DFT-r2SCAN gives orthorhombic BaSr₅Zn₆ (space group Cmmm, No. 65) a colour CIELAB (L*) of 83, a colour CIELAB (a*) of -1, a colour CIELAB (b*) of 0.00 and a colour CIELAB (C*) of 1. DFT-r2SCAN predicts that orthorhombic MoTa₂Zr (space group Immm, No. 71) has a colour CIELAB (L*) of 77, a colour CIELAB (a*) of 4, a colour CIELAB (b*) of 2 and a colour CIELAB (C*) of 4. DFT-r2SCAN gives orthorhombic Au₈Ga₂Zn₃ (space group Cmmm, No. 65) a colour CIELAB (L*) of 92, a colour CIELAB (a*) of 2, a colour CIELAB (b*) of 8 and a colour CIELAB (C*) of 9. DFT-r2SCAN gives tetragonal GaMg₄Pd (space group I422, No. 97) a colour CIELAB (L*) of 90, a colour CIELAB (a*) of -1, a colour CIELAB (b*) of 4 and a colour CIELAB (C*) of 4. DFT-r2SCAN gives orthorhombic Fe₃Pt (space group Pmmm, No. 47) a colour CIELAB (L*) of 81, a colour CIELAB (a*) of -1, a colour CIELAB (b*) of 2 and a colour CIELAB (C*) of 2. DFT-r2SCAN gives MgHfAu2 (space group Fm-3m) a colour CIELAB (L*) of 72, a colour CIELAB (a*) of 5, a colour CIELAB (b*) of 14 and a colour CIELAB (C*) of 15. DFT-r2SCAN predicts that Fe3Ni2 (space group Immm) has a colour CIELAB (L*) of 81, a colour CIELAB (a*) of 0.00, a colour CIELAB (b*) of 0.00 and a colour CIELAB (C*) of 0.00. DFT-r2SCAN predicts that tetragonal CuPd₄Zn₃ (space group I4/mmm, No. 139) has a colour CIELAB (L*) of 80, a colour CIELAB (a*) of 3, a colour CIELAB (b*) of 4 and a colour CIELAB (C*) of 5. DFT-r2SCAN gives tetragonal LaNiPRhSb (space group P4/nmm, No. 129) a colour CIELAB (L*) of 75, a colour CIELAB (a*) of 1, a colour CIELAB (b*) of 1 and a colour CIELAB (C*) of 2. r²SCAN+rVV10 gives Sr3Au4Bi4 (space group Immm) a colour CIELAB (L*) of 73, a colour CIELAB (a*) of 0.00, a colour CIELAB (b*) of -1 and a colour CIELAB (C*) of 1. DFT-r2SCAN gives LiTaH4 (space group P4/mmm) a colour CIELAB (L*) of 75, a colour CIELAB (a*) of -2, a colour CIELAB (b*) of 10 and a colour CIELAB (C*) of 11. DFT-r2SCAN gives orthorhombic Cr₃V (space group Cmcm, No. 63) a colour CIELAB (L*) of 80, a colour CIELAB (a*) of 1, a colour CIELAB (b*) of 1 and a colour CIELAB (C*) of 1. DFT-r2SCAN predicts that orthorhombic CuEr₂Ge₆ (space group Amm2, No. 38) has a colour CIELAB (L*) of 83, a colour CIELAB (a*) of 0.00, a colour CIELAB (b*) of 2 and a colour CIELAB (C*) of 2. DFT-r2SCAN predicts that BaCu3Si2 (space group C2/m) has a colour CIELAB (L*) of 73, a colour CIELAB (a*) of 2, a colour CIELAB (b*) of 4 and a colour CIELAB (C*) of 4. DFT-r2SCAN predicts that monoclinic Ca₈MgRh₂ (space group C2/m, No. 12) has a colour CIELAB (L*) of 81, a colour CIELAB (a*) of -1, a colour CIELAB (b*) of 9 and a colour CIELAB (C*) of 9. DFT-r2SCAN gives orthorhombic CaGaInPt (space group Cmc2₁, No. 36) a colour CIELAB (L*) of 77, a colour CIELAB (a*) of 5, a colour CIELAB (b*) of 0.00 and a colour CIELAB (C*) of 5.